dissociation step *Pt(CH₃)(CO)₂ → *Pt(CH₃)(CO) + *CO on the (111) facet of Pt by rev-vdW-DF2 -> platinum-carbon distance in the activated complex (bond being broken) 2.59 Å, ν_imag of the transition state (magnitude, slab frozen) 133 1/cm, net adsorbate charge at the transition state from Bader analysis -0.03 e, ΔE_ZPE‡ for the forward reaction 0.00 eV